At the HSE06 hybrid DFT level, a substitutional Ni impurity at the Al site in w-aluminum nitride (charge -1, spin 1, about Cs symmetry, nucleus: Al with 4 N at 1.85 to 1.92 Å, 3.06 Å from the atom with the most spin) (remark: the isotropic part lacks core polarization) shows a smallest-magnitude principal value of the ²⁷Al hyperfine tensor of -0.76 MHz, a ²⁷Al principal hyperfine constant Aii (middle in magnitude) of -2.26 MHz and a ²⁷Al principal hyperfine constant Aii (largest in magnitude) of -2.64 MHz.
At the HSE06 hybrid DFT level, a substitutional Al impurity at the Hf site neighboring a substitutional Al impurity at the Zr site in HZO (#7) (polar orthorhombic phase, Hf and Zr in alternate (001) planes, charge -1, spin 1/2, about C1 symmetry, nucleus: Al with 6 O at 1.90 to 2.16 Å, part of the defect, 4.28 Å from the atom with the most spin) (remark: this charge is never the stable one; the isotropic part lacks core polarization) shows a smallest-magnitude principal value of the ²⁷Al hyperfine tensor of -0.31 MHz, a ²⁷Al principal hyperfine constant Aii (middle in magnitude) of 0.34 MHz and a ²⁷Al principal hyperfine constant Aii (largest in magnitude) of -0.34 MHz.
According to HSE06 hybrid DFT, Sc on Al's site in alpha-Al2O3 (R-3c) (charge +1, spin 1/2, about C1 symmetry, nucleus: Al with 6 O at 1.84 to 1.97 Å, 1.92 Å from the atom with the most spin) (remark: the isotropic part lacks core polarization) has a smallest-magnitude principal value of the ²⁷Al hyperfine tensor of -12.2 MHz, a ²⁷Al principal hyperfine constant Aii (middle in magnitude) of -14.9 MHz and a ²⁷Al principal hyperfine constant Aii (largest in magnitude) of -15.0 MHz.
According to HSE06 hybrid DFT, a substitutional Al impurity at the Ge site neighboring a substitutional Ga impurity at the Ge site in rutile germanium dioxide (charge -1, spin 1/2, about Cs symmetry, nucleus: Al with 6 O at 1.84 to 1.98 Å, part of the defect, 1.98 Å from the atom with the most spin) (remark: the isotropic part lacks core polarization) has a smallest-magnitude principal value of the ²⁷Al hyperfine tensor of -11.8 MHz, a ²⁷Al principal hyperfine constant Aii (middle in magnitude) of -14.7 MHz and a ²⁷Al principal hyperfine constant Aii (largest in magnitude) of -14.9 MHz.